DFT results

r2SCAN+rVV10 run on clean Co(0001), reaction C6H9* + H2 → hexyne + H* at a full inhibitor layer of 3-hexyne (bound by hexyne → C6H9* + ½ H2; 3.4 per nm²), 1.47 nm² cell finished: dTS(H–C) of the bond formed in the reaction = 1.62 angstrom, transition-state distance of the cleaved H-H bond = 2.44 angstrom, smallest of the 7 scissile carbon–cobalt bond distances at the transition state = 1.96 angstrom, longest carbon–cobalt distance in the transition state among the 7 such bonds broken in the reaction = 2.18 angstrom, lower bound on ν_imag of the transition state = 994 cm-1, ZPE correction to the transition-state energy, relative to the separated reactants = 0.10 eV
transition-state theory on optB88-vdW//r2SCAN+rVV10 run on TiN (100), bare, reaction Ru(tmm)(CO)3 → Ru(tmm)(CO)2* + CO* (Ru(tmm)(CO)3 = tricarbonyl(trimethylenemethane)ruthenium) at a full inhibitor layer of benzoic acid (bound by PhCOOH → C7H5O2* + ½ H2; 5.6 per nm²), 1.78 nm² cell, gas at 10 Pa (remark: not checked against measurements; a surface atom is drawn up, over an unknown barrier; from a constrained structure, not a true saddle; with estimated vibrations) finished: Arrhenius activation energy of the surface reaction starting from the adsorbed state at 250 °C = 6.91 eV, log10 k_fwd (k_fwd in s⁻¹, adsorbed reactant) at 250 °C = -55.3, lg of the reactive collision probability at the surface at 250 °C = -68.9